Relaxed structures from a DFT study of gaseous Hf(NMe2)3(OSiH3); name: tris(dimethylamido)(siloxo)hafnium

They can include metastable forms and fragments. An ion may have rearranged or come apart. Learned potentials proposed many of the starting structures.

The cation of Hf(NMe2)3(OSiH3) (6 C, 21 H, 1 Hf, 3 N, 1 O and 1 Si atoms, charge +1, doublet), relaxed in ωB97X-D3(BJ):
33
pbc="F F F"
Hf -0.134 0.385 0.17
C 0.918 -2.172 -1.528
N 0.912 -0.733 -1.45
C 1.695 -0.055 -2.454
H 1.956 -2.548 -1.463
H 0.309 -2.612 -0.727
H 0.515 -2.493 -2.505
H 1.62 1.034 -2.342
H 1.35 -0.349 -3.462
H 2.753 -0.364 -2.371
C 1.271 -1.172 2.278
N 1.197 0.138 1.643
C 2.105 1.119 2.222
H 0.986 -1.128 3.344
H 2.289 -1.593 2.21
H 0.586 -1.885 1.783
H 3.155 0.789 2.133
H 2.003 2.087 1.706
H 1.888 1.277 3.293
C -2.405 -1.615 1.26
N -1.873 -0.6 0.365
C -2.878 -0.1 -0.576
H -1.641 -1.942 1.98
H -2.752 -2.501 0.697
H -3.263 -1.226 1.835
H -2.451 0.684 -1.232
H -3.74 0.35 -0.053
H -3.253 -0.906 -1.231
Si -0.637 3.673 -1.118
O -0.23 2.193 -0.495
H -0.435 4.706 -0.077
H -2.057 3.63 -1.545
H 0.239 3.93 -2.288

The anion of Hf(NMe2)3(OSiH3) (6 C, 21 H, 1 Hf, 3 N, 1 O and 1 Si atoms, charge -1, doublet), relaxed in ωB97X-D3(BJ):
33
pbc="F F F"
Hf 0.41 -0.239 0.278
C -2.418 -1.153 -0.72
N -1.33 -1.405 0.19
C -1.661 -2.43 1.15
H -3.342 -0.823 -0.193
H -2.697 -2.056 -1.309
H -2.143 -0.365 -1.44
H -0.823 -2.6 1.843
H -1.894 -3.403 0.661
H -2.549 -2.161 1.766
C -0.382 2.692 -0.509
N 0.398 1.855 0.367
C 1.021 2.618 1.422
H 0.235 3.474 -1.008
H -1.195 3.228 0.031
H -0.849 2.088 -1.304
H 0.275 3.143 2.061
H 1.611 1.962 2.081
H 1.708 3.398 1.025
C 0.305 -1.367 -2.688
N 0.64 -0.249 -1.839
C 1.418 0.72 -2.574
H -0.251 -2.132 -2.124
H -0.325 -1.062 -3.557
H 1.208 -1.86 -3.113
H 0.853 1.146 -3.436
H 2.35 0.279 -2.996
H 1.716 1.555 -1.922
Si 1.534 -0.966 3.54
O 0.627 -0.471 2.32
H 1.828 -2.435 3.514
H 0.862 -0.712 4.86
H 2.858 -0.269 3.623

The neutral form of Hf(NMe2)2(OSiH3) (4 C, 15 H, 1 Hf, 2 N, 1 O and 1 Si atoms, doublet), relaxed in ωB97X-D3(BJ):
24
pbc="F F F"
Hf -0.071 0.19 -0.181
C 1.436 1.057 2.431
N 0.754 1.423 1.206
C 0.688 2.862 1.013
H 1.469 -0.039 2.548
H 2.482 1.422 2.443
H 0.928 1.47 3.324
H 0.143 3.363 1.836
H 0.161 3.104 0.073
H 1.697 3.315 0.953
C 0.493 -2.685 1.049
N -0.059 -1.833 0.017
C -0.708 -2.591 -1.041
H 0.978 -2.083 1.835
H 1.256 -3.378 0.644
H -0.289 -3.299 1.537
H -1.551 -3.197 -0.656
H -1.119 -1.915 -1.813
H -0.003 -3.277 -1.549
Si -1.743 1.223 -3.144
O -0.931 1.001 -1.752
H -2.153 -0.091 -3.72
H -2.969 2.033 -2.911
H -0.891 1.925 -4.141

The cation of Hf(NMe2)2(OSiH3) (4 C, 15 H, 1 Hf, 2 N, 1 O and 1 Si atoms, charge +1, singlet), relaxed in ωB97X-D3(BJ):
24
pbc="F F F"
Hf 0.651 -0.015 -0.662
C 0.712 0.929 2.392
N 0.764 1.135 0.95
C 0.723 2.555 0.58
H 0.707 -0.142 2.633
H 1.584 1.393 2.883
H -0.2 1.38 2.816
H -0.198 3.041 0.944
H 0.744 2.681 -0.52
H 1.593 3.095 0.988
C 1.052 -2.347 0.845
N 0.173 -1.87 -0.223
C -0.841 -2.825 -0.648
H 1.824 -1.582 1.09
H 1.593 -3.259 0.542
H 0.5 -2.551 1.778
H -1.502 -3.092 0.193
H -1.455 -2.391 -1.45
H -0.372 -3.749 -1.027
Si -1.656 1.554 -2.856
O -0.51 0.702 -1.985
H -2.954 0.866 -2.686
H -1.705 2.929 -2.305
H -1.226 1.564 -4.271

The anion of Hf(NMe2)2(OSiH3) (4 C, 15 H, 1 Hf, 2 N, 1 O and 1 Si atoms, charge -1, singlet), relaxed in ωB97X-D3(BJ):
24
pbc="F F F"
Hf 0.086 0.191 0.584
C -3.049 0.583 0.605
N -1.863 0.223 -0.128
C -2.136 -0.087 -1.51
H -3.553 1.48 0.179
H -2.797 0.81 1.655
H -3.801 -0.236 0.622
H -2.632 0.753 -2.043
H -2.796 -0.978 -1.621
H -1.197 -0.295 -2.053
C 2.692 -1.07 -0.642
N 1.269 -1.167 -0.449
C 0.707 -2.365 -1.022
H 3.241 -1.921 -0.178
H 3.078 -0.139 -0.194
H 2.973 -1.05 -1.718
H -0.374 -2.427 -0.806
H 1.169 -3.289 -0.611
H 0.834 -2.403 -2.129
Si 1.615 2.661 2.261
O 0.741 1.314 2.105
H 2.948 2.621 1.584
H 0.932 3.906 1.793
H 1.914 2.888 3.717
